Simulation summary

Cu₃Au₃Ta₂Te₈ [R3m]; r2SCAN+rVV10; bulk modulus 35 GPa
Sr2ZnTaO6 [I4/m]; r2SCAN+rVV10; largest atomic moment 0.15 μB; magnetisation 0.09 T; size of the spin polarisation at Fermi level 85 %; lead of parallel spins over the best other order 18.5 meV per magnetic atom